DFT results

CdMnSSe (Cm), -0.5% biaxial strain in the (001) plane by PBEsol -> maximum first-shell bond length around sulfur 2.543 Å, strain along the (001) plane normal 0.641 %
Pb2HfTiO6 (R3m) by r²SCAN -> theoretical density 9.217 g/cc, average distance from each atom to its closest neighbor 2.064 Å, lattice constant a 5.705 Å, c-axis lattice parameter 14.13 Å